{"compound": "monoclinic Mg₆S₅Se", "space_group": "No. 12", "method": "DFT (PBEsol)", "calculated widest gap near the Fermi level [eV]": 2.500, "calculated gap between filled and empty levels [eV]": 2.500}
{"compound": "monoclinic Sn₄SeS₃", "space_group": "No. 8", "method": "rev-vdW-DF2", "mean distance from Se to its 5 nearest neighbours [Å]": 2.923, "mean distance from S to its 5 nearest neighbours [Å]": 2.902}